First-principles data

* BaLaLuTiO$_6$ (Pc): MPB, on r2SCAN with the gap of HSE06 shortest wavelength at which a waveguide's dispersion is anomalous 597 nm
* La$_2$Y$_2$Hf$_3$O$_{12}$ (P$\bar{1}$): MPB, on r2SCAN with the gap of HSE06 shortest wavelength at which a waveguide's dispersion is anomalous 551 nm
* SnSeS (R3m): MPB, on r2SCAN with the gap of HSE06 (remark: the shortest wavelength that was tried) shortest wavelength at which a waveguide's dispersion is anomalous 1094 nm
* tetragonal strontium bismuth tantalate: MPB, on r2SCAN with the gap of HSE06 shortest wavelength at which a waveguide's dispersion is anomalous 601 nm
* SiBS$_3$ (Cmc2$_1$): MPB, on r2SCAN with the gap of HSE06 shortest wavelength at which a waveguide's dispersion is anomalous 722 nm
* ThTiO$_4$ (I4$_1$/a): MPB, on r2SCAN with the gap of HSE06 shortest wavelength at which a waveguide's dispersion is anomalous 573 nm
* BaSrTi2O6 (P4/mmm): MPB, on r2SCAN with the gap of HSE06 shortest wavelength at which a waveguide's dispersion is anomalous 701 nm
* LiAlSi2O6 (C2/c): MPB, on r2SCAN with the gap of HSE06 shortest wavelength at which a waveguide's dispersion is anomalous 558 nm